Simulation summary

According to r2SCAN meta-GGA, sodium ruthenium tantalum oxide (Na₂RuTaO₆) (space group Fm3̄m, no. 225) has a ρ of 6.02 g/cc, a crystal binding energy relative to isolated atoms of 5.46 eV atom⁻¹ and a D(E_F) of 0.068 per eV per atom.
At the rev-vdW-DF2 level, S₂O₃Cl₄ (space group P1, no. 1) shows a ρ of 2.13 g/cc.